Calculated properties

According to r2SCAN+U, MgNbMoO6 (P42nm) has a formation energy of -2.63 eV atom⁻¹.
At the DFT-r2SCAN level, ordered SrMg0.5Zn1.5Ge2 (P-4m2) shows an absorption cross section per unit volume of a small sphere in water from 400 to 700 nm of 11 μm²/μm³ and an absorption cross section per unit volume of a small sphere in water from 700 to 1350 nm of 7.8 μm²/μm³.
According to DFT-r2SCAN, K3NpSi2O8 (C2/m) has a ΔE_hull of 44 meV/atom, a cohesive energy of the solid of 5.58 eV atom⁻¹, a density of 4.20 g/cc and an E_form (SOC) of -2.804 eV atom⁻¹.
According to DFT-r2SCAN, Sr3Ga2HfO8 (P-3m1) has an effective mass of holes in the a–b plane of 5.1 m0 and an effective mass of holes in the c direction of 16 m0.
According to r2SCAN+U, Mn7(HPO4)4(PO4)2 (P-1) has a calculated band gap of 3.71 eV.
According to DFT-HSE06, C3H16Cd2N2O14S3 (P-1) has a calculated band gap of 6.23 eV.
According to DFT-HSE06, Cs3ZnH5 (I4/mcm) has a calculated band gap of 3.70 eV.
According to DFT-HSE06, Sr2CeTi2O7 (I4/mmm) has a calculated band gap of 0.00 eV.
According to DFT-r2SCAN, Ti12InGa3 (Pmmm) has a slope of ln(magnetic moment) vs. ln(volume) of 3.16 and a bulk modulus B of 113 GPa.
At the r2SCAN+rVV10 level, C10H8Ag3ClN2O4S2 (C2/c) shows a C11 of 44.9 GPa, a C12 of 17.0 GPa, a C13 of 21.1 GPa, a C22 of 46.7 GPa, a C23 of 12.2 GPa and a C33 of 26.9 GPa.
At the DFT-r2SCAN level, SrRh2SiP (I4mm) shows a mean Bader effective charge Q_B of Sr of 1.39 e, a mean Bader effective charge Q_B of Rh of -0.62 e, a mean Bader effective charge Q_B of Si of 0.44 e and a mean Bader effective charge Q_B of P of -0.59 e.
According to DFT-r2SCAN, CoRuZnGe (F-43m) has an interband part of Im ε(ω) at a photon energy of 3 eV of 10 and an interband part of Im ε(ω) at a photon energy of 5 eV of 6.2.